{"formula": "SnGe", "sg": "F-43m", "xc": "r²SCAN", "VRH shear modulus G [GPa]": 36.03, "modulus of elasticity (Hill average) [GPa]": 88.88, "elastic modulus C11 [GPa]": 89.94, "elastic modulus C12 [GPa]": 38.42, "elastic modulus C44 [GPa]": 45.10, "Poisson's ratio (Hill)": 0.234}